Computed values

| compound | symmetry | theory | result |
|---|---|---|---|
| C19H19NS | P21 | r2SCAN+rVV10 | hole eff. mass (b direction) 6.1 mₑ; hole mass along the a-axis 18 mₑ |
| Sm2TlLiS4 | Cmcm | r2SCAN+rVV10 | hole mass along the a-axis 0.53 mₑ; hole eff. mass (b direction) 1.0 mₑ; effective hole mass along the crystallographic c axis 2.6 mₑ |
| ZnCdTl2F6 | P4/mmm | r2SCAN | magnitude of the Zn quadrupole coupling constant 17.9 MHz; highest-frequency Zn NQR line 5.37 MHz |
| Cs2PuCl6 | Fm-3m | r2SCAN+rVV10 shifted to the HSE06 gap | energy at which direct absorption first reaches 10 per micrometre 4.88 eV; direct contribution to the absorption coefficient at 589 nm 0.00 per μm; ideal solar cell efficiency η (thickness L = 0.5 μm, direct absorption) 0.7 % |
| Ca2SrSi6 | C2/m | r2SCAN | elastic stiffness C46 -7.2 GPa |
| NbRaF6 | C2/m | r2SCAN shifted to the HSE06 gap | computed E_onset − Eg 4.23 eV; energy at which direct absorption first reaches 10 per micrometre 7.91 eV; direct contribution to the absorption coefficient at 589 nm 0.00 per μm; ideal solar cell efficiency η (thickness L = 0.5 μm, direct absorption) 1.0 % |
| GaZnNi2 | P4/mmm | r2SCAN | Drude plasma frequency 6.65 eV; rms band velocity at the Fermi level 6.17 ×10⁵ m/s; ρ·λ 7.23 ×10⁻¹⁶ Ω m²; lowest Drude plasma frequency 6.42 eV; largest principal plasma frequency 7.08 eV; ρλ product along the best axis 7.11 ×10⁻¹⁶ Ω m² |
| ThKRbCl6 | P-31c | r2SCAN+rVV10 | electron density-of-states effective mass 32 mₑ; effective density of states in the conduction band at 300 K 4.5e+21 per cm³; energy separation to the next conduction band 0.00 eV; mh 8.4 mₑ; valence-band density-of-states effective mass 11 mₑ; effective density of states for holes at T = 300 K 9.6e+20 per cm³ |